When germanium replacing silicon neighboring a copper interstitial defect in alpha-quartz O2Si (P3_221, #154) (charge +2, spin 1/2, about C1 symmetry, nucleus: Cu with 4 O at 1.88 to 2.24 Å, part of the defect and with the most spin) is calculated with DD-PBE0 on HSE06 geometries (remark: transition-metal guests' couplings missed their lab check; much of the isotropic part may be the PAW potential's error; the orbital term is left out, and may be large), the Fermi contact contribution to the ⁶³Cu hyperfine coupling is 42.4 MHz.